{"compound": "Ga4P2SbAs", "space_group": "Cm, no. 8", "system": "-2.4% biaxial strain parallel to (001)", "method": "GFN1-xTB (tight binding)", "volume [Å³/atom]": 23.6}
{"compound": "Al3CuCo2W2", "space_group": "Pmmm, no. 47", "method": "EAM (force field)", "remark": "doubtful: it relaxed to a cell whose proportions differ from the given one's by over 8%", "volume [Å³/atom]": 14.7}